DFT results

At the r2SCAN meta-GGA level, monoclinic SrCdAlF7 in P2/c shows a computed least direct gap of 5.85 eV. According to r2SCAN+rVV10, trigonal GaNbMoO7 in P3m1 has a net magnetic moment of 0.00 μB per atom. According to r2SCAN+U, orthorhombic Zn3FeO4 in Pmn21 has a net magnetic moment of 0.00 μB per atom. According to r2SCAN meta-GGA, the (10-11) surface of hexagonal LuTa7O19 in P-6c2 has a surface energy of 1.41 J/m². According to HSE06 hybrid DFT, rhombohedral AgSbTeS in R3m has a computed band gap of 0.44 eV. According to r2SCAN+rVV10, NiTeSe5 in P21/m has a formation energy of -0.10 eV per atom. At the DFT (HSE06) level, Y2CuO4 in Cmce shows a band gap of the HSE06 run from which G0W0 starts of 2.89 eV. According to r2SCAN+rVV10, GeS2 in Cc has a density of 3.07 g/cm³ and a cohesive energy of 3.60 eV/atom. As measured, GeS2 (orthorhombic, Fdd2) has a density of 2.94 g/cm³ (287 K). As measured, GeS2 (phase not stated) has a cohesive energy of 3.63 eV per atom (heats of formation). At the r2SCAN+rVV10 level, orthorhombic BaZrSeS2 in Pnma shows a density of 4.90 g/cm³, an energy above competing phases of 3 meV/atom and a cohesive energy of 5.51 eV/atom. According to r2SCAN meta-GGA, SrCa2In2N4 in I41/acd (no spin) has a density of 5.09 g/cm³ and a cohesive energy of 3.95 eV/atom. According to r2SCAN meta-GGA, monoclinic ScVCoB6 in P2/m has a bulk modulus of 223 GPa. At the r2SCAN+rVV10 level, triclinic InAlNbSe5 in P-1 shows a density of 5.38 g/cm³, an energy above competing phases of 203 meV/atom and a cohesive energy of 4.04 eV/atom. According to r2SCAN meta-GGA, tetragonal CsV2As2 in I4/mmm has a computed band gap of 0.00 eV. At the r2SCAN+DMFT on the frontier bands at 600 K level, monoclinic Ba3ZrMo2O9 in C2 (bands: r2scan, kelvin: 600) shows an instantaneous local moment along one axis by DMFT on the frontier bands of 1.63 μB. At the r2SCAN meta-GGA level, cubic Ga8GeAs6Te in F-43m shows a shear modulus of 43 GPa and a Young's modulus of 106 GPa. At the r2SCAN+DMFT at 600 K with a fixed double counting, paramagnetic level, Sc3Ti3Mn6Ge4Si2 in P-62m (double counting: fixed, bands: r2scan, kelvin: 600) shows a paramagnet's gap by DMFT of 0.0 eV, a lasting local moment by DMFT of 1.78 μB and an instantaneous local moment by DMFT of 2.56 μB. At the r2SCAN meta-GGA level, MgBe6C2N2 in I4/mmm shows a formation energy of -0.55 eV per atom. At the AFQMC on cohesion (against r2SCAN) level, monoclinic ZnMoO4 in P2/c shows a correction by AFQMC to the cohesive energy of -0.02 eV per atom. At the r2SCAN meta-GGA level, monoclinic ScAsO4 in P2/c shows a computed band gap of 3.29 eV. According to derived from the RPA on the volume (on r2SCAN's orbitals), trigonal Sr3Ni2H9 in P-3m1 has a density by the RPA of 4.33 g/cm³. According to r2SCAN meta-GGA, orthorhombic Y2CoRu2 in Cmce has a net magnetic moment of 0.00 μB per atom. At the r2SCAN+U level, monoclinic FeF3 in P21/m shows a density of 3.32 g/cm³ and an energy above competing phases of 11 meV/atom. In experiments on FeF3 (hexagonal), the density is 3.52 g/cm³. According to r2SCAN meta-GGA, trigonal Co2In2Si3 in P-3m1 has a density of 6.36 g/cm³, an energy above competing phases of 57 meV/atom and a states at Fermi level of 0.34 per eV per atom. At the r2SCAN meta-GGA level, trigonal V4CrRh in P-3m1 shows a volume of 13.2 Å³ per atom.